| crystal | space group | method | remark | computed energy gap [eV] |
|---|---|---|---|---|
| NaH4I | Immm, orthorhombic | hybrid DFT (HSE06) | - | 5.6 |
| ZnZrO3 | R-3c, rhombohedral | hybrid DFT (HSE06) | - | 5.4 |
| CsAg3ZrSe4 | P-43m, cubic | r²SCAN+rVV10 | - | 1.4 |
| LaThN2I | P21/m | hybrid DFT (HSE06) | - | 2.9 |
| Cs2Ho2HfS6 | C2/m, monoclinic | r²SCAN+rVV10 | 4f levels left out | 2.3 |
| NaCaAs | Pnma, orthorhombic | hybrid DFT (HSE06) | - | 1.8 |
| SrOsO5 | Cc, monoclinic | hybrid DFT (HSE06) | - | 2.8 |
| C11H11F5O3S | P-1, triclinic | hybrid DFT (HSE06) | - | 3.3 |